[HSE06 on r²SCAN geometries] amorphous InGaZnO4 of low density (5.53 g/cm³), H atom (of a hydroxyl; nearest O at 0.964 and 2.24 Å; its O has Zn at 1.94 Å (which has 4 O), Ga at 2.02 Å (5 O)) at interstitial H (charge -1; as a hydroxyl; nearest metals Zn at 2.4 Å, Zn at 2.4 Å, Ga at 2.5 Å, In at 2.9 Å and Ga at 2.9 Å) (remark: such values missed their lab check, which had only other elements; a learned potential made the glass; metals trap two of the electrons, and in HSE06 such forms are almost never as stable as charge +1; includes a lasting rearrangement of the glass): ²H NMR quadrupolar coupling parameter C_Q = 0.310 MHz, electric field gradient asymmetry parameter = 0.06